DFT results

At the r2SCAN meta-GGA level, InLaSc (#129) shows a unscreened plasma energy of free electrons of 1.77 eV, a least unscreened plasma energy over polarisations of 1.72 eV, a lowest plasmon of 11.89 eV, a plasmonic quality −ε1/ε2 at 633 nm of 0.12, a sunlight absorbed by an opaque piece of 47 % and a daylight through a 10 nm film of 31 %.